Simulation summary

[r2SCAN with HSE06 band edges] gamma-Si3N4 (Fd-3m), H_i center, in the growth that favours it most: formation energy with Fermi level at valence band top (charge +1) = 0.20 eV, formation energy with Fermi level at valence band top (charge 0) = 4.17 eV, formation energy with Fermi level at valence band top (charge -1) = 6.19 eV